LDA predicts that the technetium platinum boride Tc$_2$Pt$_2$B [P3m1, No. 156] has a reflectance at 58.4 nm by TDDFT of 32.2 %, a reflectance at 30.4 nm by TDDFT of 1.85 %, a depth of absorption at 58.4 nm by TDDFT of 4.2 nm and a depth of absorption at 30.4 nm by TDDFT of 9.8 nm.